DFT results

## CO2 adsorbed on single-layer MoS2 without a substrate, molecular adsorption, coverage 0.72 nm⁻²
r2SCAN+rVV10 results
closest nonbonded contact between adsorbate C and surface S: 3.42 Å
largest change in d(C–O) from the free to the adsorbed molecule: 0.001 Å